Crystal & Functional & ΔE vs. initial structure [eV] \\
\hline
Si: the Si(001) surface with 1 Ge and 3 O added, and 1 Si removed, structure c1e753 & DFT-r2SCAN & -0.97 \\